Simulation summary

transition-state theory on HSE06-D3(BJ)//r2SCAN+rVV10 (no better than guessing on published processes) gives the initial uptake of tricarbonyl(trimethylenemethane)ruthenium after the inhibitor ethanol (100 Pa; a full layer wherever it stays) on natively oxidized Cu (modeled by Cu2O(100), 5.6 μ-OH/nm²) vs amorphous SiO2 (4.1 OH/nm²) (precursor at 10 Pa) (remark: r2SCAN+rVV10 missed its lab check on sticking probabilities; first steps on ideal surfaces, not a film's selectivity; one patch of a glass that a learned potential made; the reference surface relaxed to a lower form; the slab has a lower form; this approach missed its lab check on selectivity; uptake on oxidised Cu may be too low) a log10(rate on oxidised Cu / rate on SiO2) at 150 °C of -46.3.